{"formula": "4H-silicon carbide", "sg": "P63mc", "case": "interstitial Ir, M_tot = 1 μ_B at q = 0, M_tot = 0 μ_B at q = -1", "xc": "HISS", "remark": "such values missed their lab check", "emission width at 0 K (electron capture at charge 0) [eV]": 0.34, "emission width at 0 K (hole capture at charge -1) [eV]": 0.31}
{"formula": "HfO2", "sg": "Pca21", "case": "Ta on Hf's site, net spin 1 μB at charge -2 and 0 μB at charge -3, in a metastable form at charge -3", "xc": "DD-r²SCAN", "remark": "one charge is never the lowest (negative U); such values missed their lab check", "emission width at 0 K (hole capture at charge -3) [eV]": 0.39}
{"formula": "β-silicon nitride", "case": "vacant N site, on N bonded to 3 Si at 1.73 Å on average, magnetization 0 μB per cell at charge +1 and 1 μB per cell at charge 0", "xc": "DD-r²SCAN", "remark": "such values missed their lab check", "emission width at 0 K (hole capture at charge 0) [eV]": 0.55}
{"formula": "wurtzite gallium nitride", "sg": "P63mc", "case": "Rh substitutional on Ga, M_tot = 2 μ_B at q = 0, M_tot = 3 μ_B at q = -1", "xc": "DD-r²SCAN", "remark": "such values missed their lab check", "emission width at 0 K (electron capture at charge 0) [eV]": 0.46, "emission width at 0 K (hole capture at charge -1) [eV]": 0.43}
{"formula": "diamond cubic silicon", "sg": "Fd-3m", "case": "Au-F pair (Au(Si)–F(i)), M_tot = 0 μ_B at q = +2, M_tot = 1 μ_B at q = +1", "xc": "HSE06", "remark": "it has rearranged away from the named sites; such values missed their lab check", "emission width at 0 K (electron capture at charge +2) [eV]": 0.08}
{"formula": "α-alumina", "case": "interstitial Ir, spin-polarized, total moment 0 μB at charge state +3 and 1 μB at charge state +2, not the lowest-energy structure but a metastable one at charge state +2", "xc": "r²SCAN", "remark": "the same atoms are lower as another defect; such values missed their lab check", "emission width at 0 K (hole capture at charge +2) [eV]": 0.78}